Simulation summary

GaTaOBr₂Cl₂ (No. 1) was studied in SG4 (remark: doubtful: it includes the strain energy of another functional's geometry), where its mixing energy relative to TaGaOCl₄ and TaGaOBr₄ in the C2 structure equals 1.462 meV atom⁻¹.